DFT results

At the r2SCAN level, Ag2CdSnTe4 (space group I-42m) shows a volume of 33.9 Å³/atom.

According to PBEsol, tetragonal ZrPd₈ (space group I4/mmm) (at p = 2 GPa) has a volume of 14.9 Å³/atom.

According to PET-OMat-S (machine-learned potential), CaGaSbS (space group R3m) has a volume of 31.2 Å³/atom.

At the r²SCAN+SOC level, monoclinic Mg₆Te₅Se (space group C2/m) shows a volume of 25.4 Å³/atom.

According to PBEsol, GaB2As3 (space group P63mc) (+1% biaxial strain in the (0001) plane) has a volume of 16.6 Å³/atom.

At the mBEEF level, tetragonal CdTaNi₂ (space group P4/mmm) shows a volume of 14.7 Å³/atom.

At the r²SCAN+D3(BJ) level, triclinic C₆H₈B₂Te₄ (space group P1̄) shows a volume of 16.5 Å³/atom.

According to PET-OMat-S (machine-learned potential), orthorhombic Rh₂Al₃In₃ (space group Pmc2₁) (at p = 4 GPa) has a volume of 18.0 Å³/atom.

At the PBEsol level, monoclinic In₆AlAs₂Sb₅ (space group Cm) shows a volume of 31.5 Å³/atom.

According to r²SCAN+D3(BJ), GaAl4N2As3 (space group I-4m2) (at 6 GPa) has a volume of 15.8 Å³/atom.

At the HSE06 level, tetragonal Na₂AlH₅ (space group P4/mmm) shows a volume of 12.2 Å³/atom.

At the PBEsol level, orthorhombic ZrCuAl (space group Imma) shows a volume of 15.9 Å³/atom.